{"formula": "LiMgCuAl", "sg": "F-43m", "case": "(100) surface", "xc": "GGA-PBEsol", "surface energy σ [J m⁻²]": 1.2}
{"formula": "Zr8Nb7InC16", "sg": "P-1", "xc": "r²SCAN", "formation energy per atom [eV atom⁻¹]": -0.7}
{"formula": "Ba6IrO2", "sg": "C2/m", "case": "(0 0 1) surface", "xc": "r²SCAN", "r2SCAN-calculated energy of nondissociative adsorption of N2 [eV]": -0.61}
{"formula": "La3Pt4Zn4", "sg": "Immm", "case": "(0 0 1) surface", "xc": "r²SCAN", "E_vac − EF [eV]": 3.5}
{"formula": "AlGeTe3", "sg": "R-3", "xc": "r2SCAN+rVV10", "K0 [GPa]": 29}
{"formula": "Fe2SiO4", "sg": "Pnma", "xc": "r2SCAN+rVV10", "magnetization M [μB/atom]": 0.0}
{"formula": "Cu8In7CrSe8S8", "sg": "C2", "case": "(2 4 -1) surface", "xc": "r²SCAN", "surface energy σ [J m⁻²]": 0.5}
{"formula": "Zr8O7Se8S", "sg": "R3", "xc": "r2SCANh", "formation energy per atom [eV atom⁻¹]": -2.5}
{"formula": "Tl2GeO3", "sg": "Cmc21", "xc": "HSE", "calculated energy band gap [eV]": 3.3}
{"formula": "La2FeCrO6", "sg": "P21/c", "xc": "r2SCAN+U", "maximum local magnetic moment [μ_B]": 3.97, "saturation magnetization [T]": 0.19, "FM stabilisation energy against the most favourable competing order [meV per magnetic atom]": -24}
{"formula": "CsGdMgS3", "sg": "Cmcm", "xc": "HSE", "calculated energy band gap [eV]": 3.9}
{"formula": "ScCrTeO6", "sg": "P321", "xc": "r²SCAN", "crystallographic density Dx [g/cm3]": 5.32, "energy relative to competing phases [meV per atom]": 8, "atomisation energy per atom [eV atom⁻¹]": 5.26}
{"formula": "AlPO4", "sg": "P21", "xc": "r²SCAN", "modulus of rigidity [GPa]": 20, "modulus of elasticity in tension [GPa]": 44, "experimental value": "AlPO4 (berlinite, P3121): shear modulus = 33 GPa (single crystal, 298 K, isotropic average)"}
{"formula": "Sc11Ga20WO48", "sg": "P1", "xc": "r²SCAN", "formation energy per atom [eV atom⁻¹]": -2.6}
{"formula": "HfZr4N4", "sg": "I4/m", "xc": "r2SCAN+rVV10", "formation energy per atom [eV atom⁻¹]": -1.8}
{"formula": "HgNi7Al16O32", "sg": "Cm", "xc": "r2SCAN+U", "formation energy per atom [eV atom⁻¹]": -2.7}